Calculated properties

## ferroelectric orthorhombic hafnium dioxide, complex of hafnium-site aluminum and oxygen-site fluorine, charge +1, spin 1/2, on the O site with 3 Hf at a mean 2.10 Å, about C1 symmetry, nucleus: Hf with 7 O at 2.01 to 2.30 Å, 2.3 Å from the atom with the most spin
HSE results
remark: a lower, rearranged state exists; the electron may be partly the host's own; the isotropic part lacks core polarization
isotropic hyperfine coupling constant of ¹⁷⁷Hf: -9.11 MHz
dipolar ¹⁷⁷Hf hyperfine coupling constant T (A∥ = a_iso + 2T): -0.23 MHz

## HfZrO4 (Pc), La on Hf's site next to W on Hf's site, polar orthorhombic phase, Hf and Zr in alternate (001) planes, charge -1, spin 1, about C1 symmetry, nucleus: Hf with 7 O at 2.04 to 2.24 Å, 3.46 Å from the atom with the most spin
PBEsol on HSE06 geometries results
remark: hardly checked against measurements for such a metal; the isotropic part lacks core polarization
isotropic hyperfine coupling constant of ¹⁷⁷Hf: 8.26 MHz
dipolar ¹⁷⁷Hf hyperfine coupling constant T (A∥ = a_iso + 2T): 0.32 MHz

## HfSiO4 (I41/amd), Si on Hf's site next to Ti on Hf's site, charge +1, spin 1/2, about C1 symmetry, nucleus: Hf with 8 O at 2.07 to 2.48 Å, 2.16 Å from the atom with the most spin
DD-PBE0 on HSE06 geometries results
remark: the isotropic part lacks core polarization
isotropic hyperfine coupling constant of ¹⁷⁷Hf: -16.5 MHz
dipolar ¹⁷⁷Hf hyperfine coupling constant T (A∥ = a_iso + 2T): -0.64 MHz